First-principles data

According to DFT-r2SCAN, the point defect Zn_Al (next to 1 Al, 10 Fe and 3 Ga) in Fe₇GaAl₄ (P3̄m1, No. 164) (substitution level 1/12) has a D(E) averaged from about 0.4 eV below to about 0.4 eV above E_F of 0.531 states/eV per atom, a degree of spin polarisation around E_F of -38.34 %, a net spin magnetisation per cell of 50.75 μ_B and a largest local magnetic moment (spin contribution) of 2.699 μ_B.
According to HISS, the FeBi₂F₈ (100) surface (C2/m, No. 12) (9.3-Å-thick slab) has a largest local magnetic moment (spin contribution) of 3.427 μ_B.